Computed values

Hf2SnPtSe8 (P3m1) / r²SCAN / computed minimum direct energy gap: 1.274 eV
tetragonal LuBiO2I2 (No. 99) / DD-r2SCANH / computed minimum direct energy gap: 3.769 eV